DFT results

## wurtzite AlN [P63mc], holes
PBEsol on HSE06 bands with spin–orbit coupling results
total DOS mass m$_d$* at room temperature: 1.7 m0
300 K effective density of states of the band: 5.4 ×10¹⁹ per cm³
modelled thermopower at room temperature for a carrier density of 1 × 10¹⁸ cm⁻³: 530 μV/K
modeled (S²σ)_max at room temperature: 20 μW/(cm K²)
high-frequency dielectric constant ε$_∞$: 4.00
low-frequency dielectric constant ε(0): 7.9

## cubic Zn$_8$Se$_7$S [F$\bar{4}$3m], electron carriers
PBEsol on HSE06 bands results
total DOS mass m$_d$* at room temperature: 0.14 m0
300 K effective density of states of the band: 0.14 ×10¹⁹ per cm³
modelled thermopower at room temperature for a carrier density of 1 × 10¹⁸ cm⁻³: -220 μV/K
modeled (S²σ)_max at room temperature: 5.1 μW/(cm K²)
high-frequency dielectric constant ε$_∞$: 6.00
low-frequency dielectric constant ε(0): 9.2

## stannite copper zinc germanium sulfide [I$\bar{4}$2m], electron carriers
PBEsol on HSE06 bands with spin–orbit coupling results
total DOS mass m$_d$* at room temperature: 0.21 m0
300 K effective density of states of the band: 0.24 ×10¹⁹ per cm³
modelled thermopower at room temperature for a carrier density of 1 × 10¹⁸ cm⁻³: -250 μV/K
modeled (S²σ)_max at room temperature: 10 μW/(cm K²)
high-frequency dielectric constant ε$_∞$: 7.50
low-frequency dielectric constant ε(0): 10.0

## m-hafnium oxide, p-type carriers
PBEsol on HSE06 bands with spin–orbit coupling results
remark: At their thermal speed the carriers would travel less than 0.5 nm between collisions, so transport in bands, which the calculation assumes, doesn't hold
total DOS mass m$_d$* at room temperature: 3.6 m0
300 K effective density of states of the band: 17 ×10¹⁹ per cm³
modelled thermopower at room temperature for a carrier density of 1 × 10¹⁸ cm⁻³: 610 μV/K
modeled (S²σ)_max at room temperature: 3.6 μW/(cm K²)
high-frequency dielectric constant ε$_∞$: 4.20
low-frequency dielectric constant ε(0): 18.9

## beta-gallium selenide [P6$_3$/mmc], p-type carriers
PBEsol on HSE06 bands with spin–orbit coupling results
total DOS mass m$_d$* at room temperature: 0.65 m0
300 K effective density of states of the band: 1.3 ×10¹⁹ per cm³
modelled thermopower at room temperature for a carrier density of 1 × 10¹⁸ cm⁻³: 400 μV/K
modeled (S²σ)_max at room temperature: 7.2 μW/(cm K²)
high-frequency dielectric constant ε$_∞$: 6.60
low-frequency dielectric constant ε(0): 8.7

## CuAu-ordered InGaP$_2$, electron carriers
PBEsol on HSE06 bands results
total DOS mass m$_d$* at room temperature: 0.12 m0
300 K effective density of states of the band: 0.10 ×10¹⁹ per cm³
modelled thermopower at room temperature for a carrier density of 1 × 10¹⁸ cm⁻³: -180 μV/K
modeled (S²σ)_max at room temperature: 13 μW/(cm K²)
high-frequency dielectric constant ε$_∞$: 9.20
low-frequency dielectric constant ε(0): 11.8

## orthorhombic indium monosulfide [Pnnm], electron carriers
PBEsol on HSE06 bands results
total DOS mass m$_d$* at room temperature: 0.67 m0
300 K effective density of states of the band: 1.4 ×10¹⁹ per cm³
modelled thermopower at room temperature for a carrier density of 1 × 10¹⁸ cm⁻³: -400 μV/K
modeled (S²σ)_max at room temperature: 6.4 μW/(cm K²)
high-frequency dielectric constant ε$_∞$: 7.70
low-frequency dielectric constant ε(0): 14.0

## BeTe [F-43m], holes
PBEsol on HSE06 bands with spin–orbit coupling results
total DOS mass m$_d$* at room temperature: 0.64 m0
300 K effective density of states of the band: 1.3 ×10¹⁹ per cm³
modelled thermopower at room temperature for a carrier density of 1 × 10¹⁸ cm⁻³: 380 μV/K
modeled (S²σ)_max at room temperature: 27 μW/(cm K²)
high-frequency dielectric constant ε$_∞$: 6.70
low-frequency dielectric constant ε(0): 7.9

## LiNbO3-type lithium tantalate, electron carriers
PBEsol on HSE06 bands with spin–orbit coupling results
total DOS mass m$_d$* at room temperature: 2.8 m0
300 K effective density of states of the band: 12 ×10¹⁹ per cm³
modelled thermopower at room temperature for a carrier density of 1 × 10¹⁸ cm⁻³: -570 μV/K
modeled (S²σ)_max at room temperature: 5.3 μW/(cm K²)
high-frequency dielectric constant ε$_∞$: 4.30
low-frequency dielectric constant ε(0): 37.4

## tetragonal GaAlSb$_2$ [P$\bar{4}$m2], electron carriers
PBEsol on HSE06 bands with spin–orbit coupling results
total DOS mass m$_d$* at room temperature: 0.25 m0
300 K effective density of states of the band: 0.32 ×10¹⁹ per cm³
modelled thermopower at room temperature for a carrier density of 1 × 10¹⁸ cm⁻³: -270 μV/K
modeled (S²σ)_max at room temperature: 53 μW/(cm K²)
high-frequency dielectric constant ε$_∞$: 12.1
low-frequency dielectric constant ε(0): 13.4

## zinc-blende ZnS, electron carriers
PBEsol on HSE06 bands results
total DOS mass m$_d$* at room temperature: 0.20 m0
300 K effective density of states of the band: 0.23 ×10¹⁹ per cm³
modelled thermopower at room temperature for a carrier density of 1 × 10¹⁸ cm⁻³: -240 μV/K
modeled (S²σ)_max at room temperature: 4.4 μW/(cm K²)
high-frequency dielectric constant ε$_∞$: 5.20
low-frequency dielectric constant ε(0): 8.4

## wurtzite MgTe [P63mc], holes
PBEsol on HSE06 bands with spin–orbit coupling results
total DOS mass m$_d$* at room temperature: 1.5 m0
300 K effective density of states of the band: 4.7 ×10¹⁹ per cm³
modelled thermopower at room temperature for a carrier density of 1 × 10¹⁸ cm⁻³: 500 μV/K
modeled (S²σ)_max at room temperature: 6.4 μW/(cm K²)
high-frequency dielectric constant ε$_∞$: 5.00
low-frequency dielectric constant ε(0): 7.4

## cristobalite-like germanium diselenide [I$\bar{4}$2d], p-type carriers
PBEsol on HSE06 bands with spin–orbit coupling results
total DOS mass m$_d$* at room temperature: 0.75 m0
300 K effective density of states of the band: 1.6 ×10¹⁹ per cm³
modelled thermopower at room temperature for a carrier density of 1 × 10¹⁸ cm⁻³: 410 μV/K
modeled (S²σ)_max at room temperature: 4.3 μW/(cm K²)
high-frequency dielectric constant ε$_∞$: 6.80
low-frequency dielectric constant ε(0): 10.7

## rock-salt barium oxide [Fm$\bar{3}$m], electron carriers
PBEsol on HSE06 bands results
total DOS mass m$_d$* at room temperature: 1.2 m0
300 K effective density of states of the band: 3.1 ×10¹⁹ per cm³
modelled thermopower at room temperature for a carrier density of 1 × 10¹⁸ cm⁻³: -460 μV/K
modeled (S²σ)_max at room temperature: 5.9 μW/(cm K²)
high-frequency dielectric constant ε$_∞$: 3.70
ħω_max: 50 meV

## rhombohedral ScRhF$_6$ [R$\bar{3}$], electron carriers
PBEsol on HSE06 bands results
remark: The power factor isn't converged with the carriers' mesh of wavevectors; At their thermal speed the carriers would travel less than 0.5 nm between collisions, so transport in bands, which the calculation assumes, doesn't hold
total DOS mass m$_d$* at room temperature: 10 m0
300 K effective density of states of the band: 82 ×10¹⁹ per cm³
modelled thermopower at room temperature for a carrier density of 1 × 10¹⁸ cm⁻³: -710 μV/K
modeled (S²σ)_max at room temperature: 12 μW/(cm K²)
high-frequency dielectric constant ε$_∞$: 2.60
low-frequency dielectric constant ε(0): 6.4

## CuAu-ordered GaAlAs$_2$ [P$\bar{4}$m2], p-type carriers
PBEsol on HSE06 bands with spin–orbit coupling results
total DOS mass m$_d$* at room temperature: 0.59 m0
300 K effective density of states of the band: 1.1 ×10¹⁹ per cm³
modelled thermopower at room temperature for a carrier density of 1 × 10¹⁸ cm⁻³: 410 μV/K
modeled (S²σ)_max at room temperature: 21 μW/(cm K²)
high-frequency dielectric constant ε$_∞$: 9.40
low-frequency dielectric constant ε(0): 11.4

## geikielite (MgTiO3) [R-3], electrons
PBEsol on HSE06 bands results
remark: At their thermal speed the carriers would travel less than 0.5 nm between collisions, so transport in bands, which the calculation assumes, doesn't hold
total DOS mass m$_d$* at room temperature: 17 m0
300 K effective density of states of the band: 180 ×10¹⁹ per cm³
modelled thermopower at room temperature for a carrier density of 1 × 10¹⁸ cm⁻³: -780 μV/K
modeled (S²σ)_max at room temperature: 9.9 μW/(cm K²)
high-frequency dielectric constant ε$_∞$: 4.10
low-frequency dielectric constant ε(0): 18.6

## tetragonal AgCd$_2$InS$_4$ [I$\bar{4}$2m], electron carriers
PBEsol on HSE06 bands results
total DOS mass m$_d$* at room temperature: 0.17 m0
300 K effective density of states of the band: 0.17 ×10¹⁹ per cm³
modelled thermopower at room temperature for a carrier density of 1 × 10¹⁸ cm⁻³: -230 μV/K
modeled (S²σ)_max at room temperature: 5.0 μW/(cm K²)
high-frequency dielectric constant ε$_∞$: 5.80
low-frequency dielectric constant ε(0): 9.2

## half-Heusler ZrCoBi, p-type carriers
PBEsol on HSE06 bands with spin–orbit coupling results
total DOS mass m$_d$* at room temperature: 1.2 m0
300 K effective density of states of the band: 3.4 ×10¹⁹ per cm³
modelled thermopower at room temperature for a carrier density of 1 × 10¹⁸ cm⁻³: 480 μV/K
modeled (S²σ)_max at room temperature: 24 μW/(cm K²)
high-frequency dielectric constant ε$_∞$: 18.9
low-frequency dielectric constant ε(0): 28.7

## zinc-blende beryllium sulfide [F$\bar{4}$3m], p-type carriers
PBEsol on HSE06 bands with spin–orbit coupling results
remark: The power factor isn't converged with the carriers' mesh of wavevectors
total DOS mass m$_d$* at room temperature: 1.4 m0
300 K effective density of states of the band: 4.0 ×10¹⁹ per cm³
modelled thermopower at room temperature for a carrier density of 1 × 10¹⁸ cm⁻³: 490 μV/K
modeled (S²σ)_max at room temperature: 29 μW/(cm K²)
high-frequency dielectric constant ε$_∞$: 4.80
low-frequency dielectric constant ε(0): 6.8

## cubic Zn$_8$TeSe$_7$ [F$\bar{4}$3m], electron carriers
PBEsol on HSE06 bands results
total DOS mass m$_d$* at room temperature: 0.14 m0
300 K effective density of states of the band: 0.13 ×10¹⁹ per cm³
modelled thermopower at room temperature for a carrier density of 1 × 10¹⁸ cm⁻³: -210 μV/K
modeled (S²σ)_max at room temperature: 5.6 μW/(cm K²)
high-frequency dielectric constant ε$_∞$: 6.40
low-frequency dielectric constant ε(0): 9.5

## zinc-blende AlP [F-43m], electrons
PBEsol on HSE06 bands results
remark: The power factor isn't converged with the carriers' mesh of wavevectors
total DOS mass m$_d$* at room temperature: 0.74 m0
300 K effective density of states of the band: 1.6 ×10¹⁹ per cm³
modelled thermopower at room temperature for a carrier density of 1 × 10¹⁸ cm⁻³: -400 μV/K
modeled (S²σ)_max at room temperature: 38 μW/(cm K²)
high-frequency dielectric constant ε$_∞$: 7.30
low-frequency dielectric constant ε(0): 9.5